ωB97M-V//r2SCAN+rVV10 predicts that the etch step (*N)2(*NH)Si(NH2) + HF(g) + H2O(g) → (*N)2(*NH)SiF + H2O(g) + NH3(g) (HF replacing NH2, with H2O as the proton's relay) on β-Si3N4(0001) surface with 6.0 NH2 and 6.0 NH groups per nm² (1.50 nm² supercell) (remark: not checked against measurements) has an E_coads of both molecules before reaction (negative if bound) of -1.31 eV, an energy of reaction between the separated reactants and the separated products of -0.99 eV, a ΔE from separated reactants to adsorbed products, prior to desorption of -1.82 eV and a total desorption energy of both gaseous products of 0.83 eV.

RPBE//r2SCAN+rVV10 gives the etch step (*Ge)GeCl3 + HF(g) + H2O(g) → *GeH + GeCl3F(g) + H2O(g) (HF breaking the last Ge-Ge back bond, with H2O as the proton's relay) on slab of Ge(111) whose top-layer atoms are each capped with one H (cell area 1.25 nm²) (remark: not checked against measurements) an E_coads (both molecules before reaction, negative when bound) of -0.27 eV, a net energy change from isolated reactants to isolated products of -0.01 eV, a reaction energy before product desorption (relative to isolated reactants) of 0.23 eV and a total desorption energy of the two gaseous products of -0.24 eV.

r2SCAN+rVV10 gives the etch step (*O)3SiF + HF(g) + MeOH(g) → (*O)2SiF2 + *OH + CH3OH(g) (HF breaking the Si-O back bond, with MeOH as the proton's relay) on amorphous SiO2 with 4.1 OH per nm² (at the Si that starts bonded to F at 1.58, O at 1.60, O at 1.61 and O at 1.63 Å, whose 1.63 Å bond breaks, 1.45 nm² cell) (remark: not checked against measurements; one patch of a glass that a learned potential made; one site of one small amorphous model; the reference surface relaxed to a lower form; the surface is metastable, as it has a lower form) an E_coads (both molecules before reaction, negative when bound) of -1.40 eV, a net energy change from isolated reactants to isolated products of -1.38 eV, a reaction energy before product desorption (relative to isolated reactants) of -2.11 eV and an energy required to desorb the volatile reaction product of 0.72 eV.

r2SCAN+rVV10 predicts that the etch step (*Si)Ge(OH)3 + H2O(g) + H2O(g) → *SiH + Ge(OH)4(g) + H2O(g) (H2O breaking the last Ge-Si back bond, with a second H2O as the proton's relay; once the site has reacted with 2 H2O) on H-covered Si0.5Ge0.5(100) surface (2×1, 1 H on each dimer atom) (initial d(Ge-O) = 1.78, 1.79, 1.80 Å and d(Ge-Si) = 2.40 Å at the reacting Ge, 2.40 Å bond broken, cell area 1.22 nm²) (remark: not checked against measurements; one random arrangement of the alloy) has an E_coads (both molecules before reaction, negative when bound) of -1.01 eV.

r2SCAN+rVV10 predicts that the etch step *AlF2 + *N + HF(g) + H2O(g) → *AlF2-F + *N-H + H2O(g) (HF splitting its H-F bond over AlF2 and N, with H2O as the proton's relay) on F-covered AlN(0001), 3 F per 4 top-layer Al (cell area 1.00 nm²) (remark: not checked against measurements; the polar slab has an unscreened field) has an E_coads (both molecules before reaction, negative when bound) of -4.33 eV.

HSE06-D3(BJ)//r2SCAN+rVV10 gives the etch step (*NH)(*O)SiF2 + HF(g) + NH3(g) → (*NH)SiF3 + *OH + NH3(g) (HF breaking the Si-O back bond, with NH3 as the proton's relay; once the site has reacted with 1 HF) on amorphous Si2N2O with 1.7 NH2, 3.4 OH and 3.4 NH per nm² (at the Si that starts bonded to F at 1.58, F at 1.60, O at 1.62 and N at 1.68 Å, whose 1.62 Å bond breaks, 1.18 nm² cell) (remark: not checked against measurements; a proton is already shared or passed in the adsorbed state; one patch of a glass that a learned potential made; one site of one small amorphous model; the surface is metastable, as it has a lower form) an E_coads (both molecules before reaction, negative when bound) of -1.49 eV.

r2SCAN+rVV10 predicts that the etch step (*Si)2(*SiH)SiF + HF(g) + H2O(g) → (*Si)2SiF2 + *SiH2 + H2O(g) (HF breaking the Si-Si dimer bond, with H2O as the proton's relay; biaxially strained by +2%) on Si(100)-(2×1):H with one H per dimer atom (cell area 1.23 nm²) (remark: not checked against measurements) has an E_coads (both molecules before reaction, negative when bound) of -0.95 eV.

RPBE//r2SCAN+rVV10 gives the etch step *TiCl2 + *O + HF(g) + H2O(g) → *TiCl2-F + *O-H + H2O(g), where F is shared with Ti (HF splitting its H-F bond over TiCl2 and O, with H2O as the proton's relay) on (110)-oriented rutile TiO2 whose chlorinated surface holds 2.6 terminal and 2.6 bridging Cl ligands per square nanometre (initial bond lengths of one Ti at the site: Ti–O 1.83, 1.84, 1.96, 2.01 Å and Ti–Cl 2.47, 2.50 Å, 1.15 nm² cell) (remark: not checked against measurements; includes the strain of a crowded layer; sensitive to the slab's thickness) an E_coads of both molecules before reaction (negative if bound) of -0.65 eV.

rev-vdW-DF2//r2SCAN+rVV10 predicts that the etch step *GaF2 + *N + HF(g) + H2O(g) → *GaF2-F + *N-H + H2O(g), where F is shared with Ga (HF splitting its H-F bond over GaF2 and N, with H2O as the proton's relay) on (0001) surface of GaN with an F : top-Ga ratio of 3 : 4 (1.05 nm² supercell) (remark: not checked against measurements; the polar slab has an unscreened field) has an E_coads of both molecules before reaction (negative if bound) of -2.77 eV.

r2SCAN+rVV10 gives the etch step *In + *OH + HF(g) + NH3(g) → *In-F + H2O(g) + NH3(g) (HF turning OH into H2O, with NH3 as the proton's relay) on hydroxylated bixbyite In2O3(111) with 3.4 OH per nm² in bridging sites (cell area 1.78 nm²) (remark: not checked against measurements) an E_coads (both molecules before reaction, negative when bound) of -2.01 eV, a net energy change from isolated reactants to isolated products of 0.04 eV, an E(separated products) − E(separated reactants) at the best site found of -0.41 eV and a reaction energy before product desorption (relative to isolated reactants) of -1.82 eV.